RPBE//rev-vdW-DF2 predicts that SiFN(CH3)2* dissociation to SiN(CH3)2* + F* on Si-terminated RhSi(011), a MnP-type structure indexed with b < a < c (remark: not checked against measurements) has a ΔE of reaction with adsorbates at infinite separation of 0.39 eV.
RPBE//rev-vdW-DF2 gives N2H4* decomposition to 2 NH2* on the (110) surface of molybdenum already carrying 2.3 cyclopentadienyl (Cp) groups per square nanometer (1.75 nm² surface supercell) (remark: not checked against measurements) a ΔE of reaction with adsorbates at infinite separation of -2.75 eV.
RPBE//rev-vdW-DF2 gives the reaction HCOO* → CO2* + H* on Ru(0001) (remark: not checked against measurements) a ΔE of reaction with adsorbates at infinite separation of 0.35 eV.
PBE0-D3(BJ) on r2SCAN+rVV10 geometries gives the reaction Ta-N + HF → Ta-F + H-N of one molecule with one Ta-N bond in Ta3N5 (amorphous) (at one 1.91 Å bond selected for low product energy, attacked Ta coordinated by 4 N, leaving N by 3 Ta, Ta–N–Ta angles of 109° and 133° to the breaking bond) (remark: the same calculation in r2SCAN+rVV10 missed its lab check on reaction energies; a learned potential made the glass; other bonds change too; the search is unsure in glasses with a metal; the molecule splits at another bond first; the attacked bond doesn't fully break) an overall reaction energy from the free gas molecule and guest-free glass to the product (negative if downhill) of -1.86 eV.